Computed values

## ZrTiN2 (space group C2/m), (100) surface, 6.7 Å film
PET-MAD-S 1.6 (machine-learned potential) results
surface energy: 1.35 J/m2

## CdSb4 (001) surface (space group P2_1/c), slab thickness = 18.1 Å
PET-OMat-S (machine-learned potential) results
surface energy: 0.29 J/m2

## WZ AlAs (11-20) surface, slab thickness = 4.0 Å
PBEsol results
surface energy: 0.65 J/m2

## MoRu (110) surface (space group Pm-3m), slab thickness = 11.0 Å
PBE results
calculated band gap: 0.00 eV
experiment: bulk Mo0.5Ru0.5 (alloy): band gap 0 eV (a metal, no gap)

## WMoS2Se2 (space group P3m1)
PBE+D3(BJ) results
lattice constant a: 3.212 Å
lattice constant c: 12.43 Å

## Li2TiSiO5 (space group P4/nmm), Bi at the Ti position (Bi(Ti)), on 1 of 4 sublattice sites
PBEsol results
net spin moment of the cell: 0.999 μB
largest spin moment on one atom: 0.192 μB

## CrMnAs2 (space group Pmc2_1)
SevenNet-l3i5 (machine-learned potential) results
formation energy: -0.27 eV/atom

## TaVC (11-20) surface (space group P3m1), slab thickness = 4.5 Å
PBEsol results
surface energy: 3.61 J/m2

## SiGe3N4O2 (space group P1), neutral N vacancy defect (Vac(N)) (site 1 of 4), 30-atom supercell
PBEsol results
largest spin moment on one atom: 0.252 μB

## W3SiGe5 (010) surface (space group Fmm2), slab thickness = 14.1 Å
PBE results
work function: 4.36 eV

## RuRh (11-20) surface (space group R-3m), slab thickness = 8.0 Å
PBE results
surface energy: 2.77 J/m2

## CrTe (space group Fm-3m), Fe at the Cr position (Fe(Cr)), on 1 of 16 sublattice sites
PBE results
substitution energy: 0.75 eV

## L11 PtAg (10-10) surface (space group R-3m), slab thickness = 5.7 Å
PBE results
surface energy: 1.36 J/m2

## β-GaN (110) surface, slab thickness = 8.0 Å
PET-OMat-S (machine-learned potential) results
surface energy: 1.75 J/m2

## Pb2AlNbO6 (space group Pm), neutral Nb-on-Pb antisite (Nb(Pb)), relative to the pure elements, supercell of 30 atoms
r²SCAN results
formation energy: 0.48 eV

## ZrTi5N6 (space group C2/m), (100) surface, 12.8 Å film
LDA results
density of states within about 0.2 eV of the Fermi level: 0.412 states/eV per atom